Simulation summary

Within LAK, a sheet of InB2N3 is found to have an electron affinity (EA) of 1.8 eV.

A 2D form of MoO3 (biaxially strained in plane by -0.75%) was studied in PBE+SOC, where its electron affinity (EA) equals 6.7 eV.

A 2D form of InGaSSe (biaxially strained in plane by -0.5%) was studied in PBEsol, where its electron affinity (EA) equals 4.2 eV.

Within PBE, a 2D form of Ti2S3Se (uniaxial strain εxx = +1%, x ∥ shortest lattice vector) (remark: doubtful) is found to have an electron affinity (EA) of 5.9 eV.

Within SCAN, a 2D form of Ge4NBr4Cl (remark: doubtful) is found to have an electron affinity (EA) of 3.5 eV.

Within AM05, a 2D form of SnSe2 is found to have an electron affinity (EA) of 5.2 eV.

A 2D form of GeBi2Te4 (biaxially strained in plane by +2%) was studied in PBE (remark: doubtful), where its electron affinity (EA) equals 5.2 eV.

Within HSE06, a sheet of ReNbS2Te2 (remark: doubtful) is found to have an electron affinity (EA) of 3.4 eV.

A 2D form of SnBiSbTe4 was studied in PBEsol, where its electron affinity (EA) equals 4.4 eV.

A 2D form of SnBiSbS4 was studied in PBEsol (remark: doubtful), where its electron affinity (EA) equals 5.3 eV.

Within PBEsol, a 2D form of CdSeMoO6 is found to have an electron affinity (EA) of 5.1 eV.

A 2D form of LiO4I was studied in PBE+D3(BJ), where its electron affinity (EA) equals 6.0 eV.

A 2D form of ZrSSe (biaxially strained in plane by -1.5%) was studied in optB88-vdW (remark: doubtful), where its electron affinity (EA) equals 5.4 eV.

Within r2SCAN, a 2D form of HfTiS2Se2 (uniaxial strain εxx = +1%, x ∥ shortest lattice vector) is found to have an electron affinity (EA) of 5.5 eV.

Within r2SCAN, a 2D form of AsI3 is found to have an electron affinity (EA) of 4.0 eV.

Within WC, a 2D form of Sb2SeTe2 (biaxially strained in plane by +1%) (remark: doubtful) is found to have an electron affinity (EA) of 4.3 eV.

A 2D form of BiInSe3 was studied in LDA (remark: doubtful), where its electron affinity (EA) equals 4.8 eV.

Within HSE06, a 2D form of WS2 (using the WSe2 cell parameters) is found to have an electron affinity (EA) of 4.6 eV.

Within LDA, a 2D form of HfS2 is found to have an electron affinity (EA) of 5.4 eV.

A 2D form of HfZrSn2Se8 (using the HfZrSn2S8 cell parameters) was studied in PBEsol, where its electron affinity (EA) equals 5.1 eV.

A sheet of WSSe (+1.5% biaxial strain in its plane) was studied in SCAN (remark: doubtful), where its electron affinity (EA) equals 4.5 eV.

Within LDA, a 2D form of CdI2 is found to have an electron affinity (EA) of 4.0 eV.

Within optB86b-vdW, a 2D form of Bi2Al2As3I3 (using the Bi2Al2As3Br3 cell parameters) (remark: doubtful) is found to have an electron affinity (EA) of 4.2 eV.

A 2D form of InBCO was studied in PBEsol (remark: doubtful), where its electron affinity (EA) equals 6.6 eV.

Within r2SCAN, a 2D form of PtSeTe (remark: doubtful) is found to have an electron affinity (EA) of 4.7 eV.

Within LDA, a 2D form of BiScSeTe2 is found to have an electron affinity (EA) of 4.9 eV.

A 2D form of In3GaSe3S (biaxially strained in plane by +0.75%) was studied in MS2, where its electron affinity (EA) equals 4.5 eV.

A 2D form of HfZrSe2Te2 (biaxially strained in plane by +3%) was studied in PBE, where its electron affinity (EA) equals 4.9 eV.

A 2D form of ScTeCl (uniaxial strain εyy = +3.6%, y in-plane and ⊥ shortest lattice vector) was studied in LDA, where its electron affinity (EA) equals 5.1 eV.

A 2D form of AlFeP2S6 was studied in PBEsol, where its electron affinity (EA) equals 4.3 eV.

A 2D form of BiSbSeTe2 was studied in rSCAN (remark: doubtful), where its electron affinity (EA) equals 4.3 eV.

A 2D form of GaSe (uniaxial strain εyy = +1.5%, y in-plane and ⊥ shortest lattice vector) was studied in r²SCAN+D3(BJ)-ATM, where its electron affinity (EA) equals 3.6 eV.